Calculated properties

compound	space group	case	method	remark	295 K resistivity of a square nanowire, 5 nm × 5 nm cross-section [μΩ·cm]	295 K resistivity of a square nanowire, 10 nm × 10 nm cross-section [μΩ·cm]	295 K resistivity of a square nanowire, 20 nm × 20 nm cross-section [μΩ·cm]	295 K resistivity of a square nanowire, 50 nm × 50 nm cross-section [μΩ·cm]
L12 ScPd3	Pm-3m	averaged over orientations, single crystal with fully diffuse surfaces	r²SCAN + a Boltzmann size-effect model	not checked against measurements; its bulk resistivity comes from a calculation that missed its lab check	39.4	25.9	18.7	14.1